{"compound": "Hf3CuAu2Zn3", "space_group": "P-62m, no. 189", "method": "r²SCAN", "heat of formation [eV per atom]": -0.39}
{"compound": "Ba2SrRuO6", "space_group": "Fm-3m, no. 225", "method": "r²SCAN", "heat of formation [eV per atom]": -2.33}
{"compound": "SrCuGa2Si", "space_group": "Imm2, no. 44", "method": "r²SCAN", "heat of formation [eV per atom]": -0.39}
{"compound": "CaAgF5", "space_group": "P-1", "method": "r²SCAN", "heat of formation [eV per atom]": -2.44}
{"compound": "CuMgAuO4", "space_group": "Imma, no. 74", "method": "r²SCAN", "heat of formation [eV per atom]": -1.04}
{"compound": "YRhInAl4", "space_group": "P4/mmm, no. 123", "method": "r²SCAN", "heat of formation [eV per atom]": -0.65}
{"compound": "Fe8GaGe2", "space_group": "Immm, no. 71", "method": "r²SCAN", "heat of formation [eV per atom]": 0.01}
{"compound": "Nd(HF)(BF4)2F", "space_group": "P21/m", "method": "r²SCAN", "heat of formation [eV per atom]": -3.27}
{"compound": "VP2O7", "space_group": "P21/c, no. 14", "method": "r²SCAN+U", "heat of formation [eV per atom]": -2.46}
{"compound": "Ce4N2Te3", "space_group": "C2/m, no. 12", "method": "r²SCAN+rVV10", "heat of formation [eV per atom]": -1.80}
{"compound": "BaGeTe3", "space_group": "C2/m, no. 12", "method": "r²SCAN+rVV10", "heat of formation [eV per atom]": -0.83}
{"compound": "YbPdGa2", "space_group": "Cmcm, no. 63", "method": "r²SCAN", "heat of formation [eV per atom]": -0.77}